DFT results

According to LAK with a full core hole on r2SCAN geometries, an O atom (neighbours Zn at 1.96 Å (which has 4 O), In at 2.12 Å (6 O), In at 2.22 Å (6 O), In at 2.32 Å (5 O); 2.15 Å from the defect) at an O vacancy (charge 0; the missing O was bonded to 3 In and 1 Zn; nearest metals In at 1.8 Å, Zn at 2.1 Å, In at 2.3 Å, In at 2.3 Å and Ga at 3.3 Å) in amorphous In-Ga-Zn oxide (In:Ga:Zn = 2:1:1) (1 eV broadening, energy scale calibrated to ZnO's measured peak) (remark: such values missed their lab check; a learned potential made the glass) has an onset energy of the oxygen K-edge NEXAFS spectrum at the 0.25 Mb level of 531.02 eV, a center of gravity of the O K-edge absorption from 528 to 548 eV of 538.62 eV, a photon energy of the 1st of 3 absorption maxima at the oxygen K edge of 532.7 eV, an absorption peak position E_peak at the O K edge (peak 2 of 3) of 541.1 eV and an energy position of peak 3 of 3 in the O K-edge absorption spectrum of 546.7 eV.